Computed values

compound & symmetry & case & method & surface energy [J/m2] \\
\hline
Ca3PbSe4 & R-3m & (01-18) surface & r2SCAN meta-GGA & 0.38 \\
Pd2InAl & P4/mmm & (110) surface & r2SCAN meta-GGA & 1.13 \\
U$_{2}$V$_{2}$O$_{11}$(010) & P2$_{1}$/c & - & r2SCAN meta-GGA & 0.44 \\
Ni$_{6}$Sn$_{2}$Sb(001) & I4mm & nonmagnetic calculation & r²SCAN+rVV10 & 0.97 \\
ZrMnIr(011) & Imma & - & r2SCAN meta-GGA & 2.30 \\
CF-type CaAl$_{2}$O$_{4}$(110) & - & - & r2SCAN meta-GGA & 1.70 \\
GdCdSn & P63/mmc & (10-13) surface & r2SCAN meta-GGA & 0.97 \\
DyTiSbO6 & Pna21 & (001) surface & r2SCAN meta-GGA & 1.44 \\
Mg2MnGa3 & Cmcm & (112) surface & r2SCAN meta-GGA & 0.93 \\
ordered TiGe$_{1.5}$Si$_{0.5}$(113) & Amm2 & - & r2SCAN meta-GGA & 1.28 \\
ScNb$_{3}$O$_{9}$(10$\bar{1}$) & P2$_{1}$/m & - & r2SCAN meta-GGA & 0.53 \\
CdSnGeAsP(110) & P1 & - & r2SCAN meta-GGA & 0.74 \\